Formula	Symmetry	System	Method	Remark	Result
cubic yttrium oxide	-	germanium at the yttrium position neighboring germanium at the yttrium position, charge +2, on the Y site with 6 O at 2.25 to 2.33 Å, atom: Ge with 4 O at 1.79 to 1.82 Å, part of the defect	PBEsol ΔSCF on r2SCAN geometries	such values missed their lab check	Ge 2p BE shift referenced to the germanium-on-yttrium defect with charge +1 0.09 eV
fully strained Si0.5Ge0.5 epilayer on (001)-oriented silicon	-	Ge atom (bonded to 3 Si at 2.39 to 2.48 Å; 2.0 Å from the defect's centre; 7.8 Å into the Si0.5Ge0.5 from the other interface) at a Si vacancy (charge -2; 7.7 Å into the Si0.5Ge0.5 from the interface) in a stack	PBEsol ΔSCF on HSE06 geometries	atoms' shifts narrowly missed their lab check; one small model of the interface; not converged with the cell's size	Ge 2p core-level shift (CLS) referenced to the same atom in the defect-free cell -0.88 eV; initial-state Ge 2p binding energy shift relative to the same atom in the defect-free structure -0.67 eV; ΔE_B^final(Ge 2p), screening term only, vs. the same atom without the defect -0.21 eV
GeO2 on (001) germanium	-	Ge atom (bonded to 4 O at 1.73 to 1.75 Å; 1.5 Å into the amorphous GeO2 from the interface) in a stack	HSE06 ΔSCF	atoms' shifts narrowly missed their lab check; one small model of the interface; includes this model's interface dipole	Ge 2p core-electron binding energy shift (ΔCEBE), with the average inside the germanium set to zero 2.07 eV
zinc-blende Si0.5Ge0.5	-	gallium at the silicon position neighboring phosphorus at the germanium position, an ordered alloy, charge 0, atom: Ge with 3 Si at 2.38 to 2.40 Å and 1 Ga at 2.42 Å, 2.4 Å from the defect	PBEsol ΔSCF on r2SCAN geometries	such values missed their lab check; one k-point can split like atoms by about 0.3 eV	Ge 2p core-electron binding energy shift (ΔCEBE) relative to the pristine lattice -0.29 eV
A-type lanthanum oxide	-	germanium at the lanthanum position neighboring hafnium at the lanthanum position, charge +2, atom: Ge with 4 O at 1.76 to 1.81 Å, part of the defect	HSE06 ΔSCF on r2SCAN geometries	such values missed their lab check	Ge 2p BE shift referenced to the germanium-on-lanthanum defect with charge +1 0.02 eV
monoclinic ZrO2	P21/c	Al on Zr's site next to Ge on Zr's site, charge -1, atom: Ge with 5 O at 1.83 to 1.95 Å, part of the defect	HSE06 ΔSCF on r2SCAN geometries	such values missed their lab check	Ge 2p BE shift referenced to the germanium-on-zirconium defect with charge 0 -0.10 eV
germanium (Ge)	-	aluminum at a substitutional site neighboring antimony at a substitutional site, at the measured lattice, charge 0, atom: Ge with 1 Al at 2.43 Å and 3 Ge at 2.44 Å, 2.4 Å from the defect	HSE06 ΔSCF on r2SCAN geometries	such values missed their lab check; one k-point can split like atoms by about 0.3 eV	Ge 2p core-electron binding energy shift (ΔCEBE) relative to the pristine lattice -0.39 eV
SiO2/Si0.25Ge0.75(001) stack (unstrained substrate)	-	Ge atom (bonded to 1 Si at 2.40 Å and 2 Ge at 2.52 to 2.54 Å; 0.0 Å from the defect's centre; 0.3 Å into the Si0.25Ge0.75 from the interface) at a Ge dangling bond (backed by two Ge and one Si) (charge -1; 0.3 Å into the Si0.25Ge0.75 from the interface) in a stack	HSE06 ΔSCF	atoms' shifts narrowly missed their lab check; one small model of the interface; the alloy is an ordered stand-in	ΔE_B(Ge 2p) with respect to the mean E_B inside the Si0.25Ge0.75 without the defect -1.19 eV